Crystal; Space group; Functional; Calculated smallest direct band-gap energy E_g,dir [eV]; Calculated fundamental gap including spin–orbit effects [eV]
CaCuCmO3Cl; No. 129; r²SCAN+U; 0.83; 0.26